Computed values

formula; symmetry; system; method; work function φ [eV]
PrBeN (111); #63; -; r2SCAN+rVV10; 2.7
half-Heusler NbCoSn (110); -; spin-unpolarized; r2SCAN; 4.4
Ba3Nb2O7 (001); #139; -; r2SCAN; 2.0
VMo4Si3 (321); #140; -; r2SCAN; 4.4
NaBaMn4As4 (001); #123; -; r2SCAN; 3.6
TbFe2Al; P-3m1; (11-24) surface; r2SCAN; 3.6
NbPtSi (210); #62; -; r2SCAN; 4.7
HfAsTe; Immm; (011) surface; r2SCAN; 5.0